Computed values

At the transition-state theory on ωB97M-V//r2SCAN+rVV10 level, the reaction WF5* + H2 → WHF4* + HF on amorphous HfO2 (6.7 OH per nm²) that has undergone O-H* + WF6 → O-WF5* + HF (1.19 nm² supercell, gas pressure 10 Pa) (remark: not checked against measurements; one patch of a glass that a learned potential made; the precursor's own reaction is doubtful) shows a kB T² d ln k/dT for the reaction from the adsorbed state at 250 °C of 1.74 eV, a lg(k/s⁻¹) for the reaction starting from the adsorbed state, 250 °C of -6.2, a log10 kr (reverse reaction, kr in s⁻¹) at 250 °C of -0.5 and a base-10 logarithm of the reactive sticking coefficient, 250 °C of -19.1.